DFT results

At the HSE06 level, a bismuth-on-tin substitution (site 2 of 3) in Sn3Si13 (space group Pm, monoclinic) (substituted fraction x = 1/6) (remark: doubtful: it includes the strain energy of another functional's geometry) shows a substitution energy of 1.08 eV. According to HSE06, a zinc-on-platinum substitution in Mg5YPt (space group Cmcm, orthorhombic) (substituted fraction x = 1/6) has a substitution energy of 2.42 eV. At the r2SCAN+SOC level, a sodium-on-lead substitution (next to 4 Se and 2 Te) in Pb3SnSe3Te (space group Amm2, orthorhombic) (substituted fraction x = 1/12) (remark: doubtful: it includes the strain energy of another functional's geometry) shows a substitution energy of -0.96 eV. At the vdW-DF-cx level, an arsenic-on-sulfur substitution (next to 2 Mo and 1 W) in a sheet of WMoS2Se2 (substituted fraction x = 1/12) (remark: doubtful: it includes the strain energy of another functional's geometry) shows a substitution energy of 2.46 eV. According to HSE06, a fluorine-on-oxygen substitution in GaAlO2 (space group R-3m, rhombohedral) (substituted fraction x = 1/14) (remark: doubtful: it includes the strain energy of another functional's geometry) has a substitution energy of -0.01 eV. According to PBEsol, a titanium-on-scandium substitution in Sc2Pt9Ni (space group P4/mmm, tetragonal) (substituted fraction x = 1/4) has a substitution energy of 0.44 eV. According to PBEsol, a lead-on-yttrium substitution (8-fold site) in Y5Si3 (space group P63/mcm, hexagonal) (substituted fraction x = 1/30) has a substitution energy of 1.57 eV. At the HSE06 level, P substituting for Cu in 2H-CuAlO2 (space group P63/mmc) (1 in 8) (remark: doubtful: it includes the strain energy of another functional's geometry) shows a substitution energy of 1.77 eV. According to LDA, a zirconium-on-cadmium substitution in Sr2PbO4-type Cd2SnO4 (substituted fraction x = 1/8) (remark: doubtful: it includes the strain energy of another functional's geometry) has a substitution energy of -4.30 eV. According to r2SCAN, a manganese-on-molybdenum substitution in TaMo2 (space group I4/mmm, tetragonal) (substituted fraction x = 1/18) (remark: doubtful) has a substitution energy of 0.94 eV. According to r2SCAN, a sulfur-on-selenium substitution (site 1 of 7) in Cd5Zn2Se7 (space group Cm, monoclinic) (substituted fraction x = 1/21) has a substitution energy of -0.15 eV. According to r2SCAN+rVV10+SOC, a bismuth-on-lead substitution (site 3 of 4) in Pb4SnSe2Te3 (space group Fmm2, orthorhombic) (substituted fraction x = 1/12) (remark: doubtful: it includes the strain energy of another functional's geometry) has a substitution energy of 0.91 eV.